We ran r²SCAN on Zn₂NiTi (Fm-3m, no. 225) and found that its formation energy is -0.23 eV/atom. When Al2TeO6 (P321) is calculated with r²SCAN, the bulk modulus is 212 GPa.